Computed values

At the DFT-HSE06 level, HfVO₄ (I4₁md, No. 109) shows a formation energy from the elements of -3.02 eV atom⁻¹.

At the vdW-DF3-opt1 level, K₅AuBr₄ (C2/m, No. 12) (remark: doubtful: it includes the strain energy of another functional's geometry) shows a formation energy from the elements of -1.65 eV atom⁻¹.

At the DFT (LDA) level, MoRh2Al3 (P4/mmm) shows a formation energy from the elements of -0.73 eV atom⁻¹.

According to DFT-HSE06, Au₄Ca₄BiSb₃ (P4̄3m, No. 215) has a formation energy from the elements of -0.85 eV atom⁻¹.

At the MACE-MPA-0 (machine-learned potential) level, LuScIn₂N₄ (Cmmm, No. 65) shows a formation energy from the elements of -0.83 eV atom⁻¹.

At the BEEF-vdW level, Mg4Sc4ZnAg (Cmmm) shows a formation energy from the elements of -0.12 eV atom⁻¹.

According to BLYP, Pb₂WO₅ (C2/c, No. 15) (remark: doubtful: it includes the strain energy of another functional's geometry) has a formation energy from the elements of -1.81 eV atom⁻¹.

According to PET-OMAD-S (machine-learned potential), CaIrGaAl (R3m, No. 160) has a formation energy from the elements of -0.56 eV atom⁻¹.